gas-phase oxidative addition NbCp(CO)3 + CH3OH → NbH(CH3O)Cp(CO)3 by r2SCAN-D4//ωB97X-D3(BJ) (remark: the same calculation in ωB97M-V missed its lab check on transition metals' reaction enthalpies) => ΔH of reaction at 298 K -70.9 kJ/mol
[VF2(OH)2(H2O)2]⁻(aq), distorted octahedron, 2S+1 = 3 by B3LYP-D4/C-PCM with no outer waters => highest harmonic vibrational frequency 3834 cm⁻¹